Calculated properties

With r²SCAN molecular dynamics, we obtain for the recoil ejection of H from the surface of H-saturated 4H-SiC(0001) in which each topmost Si carries one H (single trajectory, topmost H bonded to 1 surface Si atom and given 4.075 eV of kinetic energy along the outward normal, 0.98 nm² supercell, T = 0 K) a kinetic energy of the H along the normal (at 2.04 fs) of 2.89 eV, a kinetic energy of the H along the normal (at 4.68 fs) of 1.39 eV, a kinetic energy of the H along the normal (at 8.7 fs) of 0.60 eV and a kinetic energy of the H along the normal (at 13.47 fs) of 0.33 eV.